First-principles data

## a-InGaZnO₄ model prepared by cooling at 270 K/ps, Ga atom (bonded to 4 O; 2.63 Å from the defect) at interstitial H (charge +1; as a hydroxyl; nearest metals Zn at 2.4 Å, Zn at 2.5 Å, Ga at 2.6 Å, In at 2.8 Å and Zn at 2.8 Å)
HSE06 on r2SCAN geometries results
remark: such values missed their lab check; a learned potential made the glass; includes a lasting rearrangement of the glass
C_Q(⁷¹Ga): -13.6 MHz

## reaction SiHCl* → SiH* + Cl* on Ru/Si-terminated CsCl-type RuSi(110)
harmonic transition-state theory on RPBE//rev-vdW-DF2 results
remark: the saddle has no imaginary mode on a rigid slab
log10 of the forward rate coefficient in s⁻¹ at 200 °C: 4.7
log10 of the forward rate coefficient in s⁻¹ at 300 °C: 6.0
log10 of the forward rate coefficient in s⁻¹ at 400 °C: 7.0
300 °C reverse rate constant per site at unit coverages, log10(k/s⁻¹): 12.3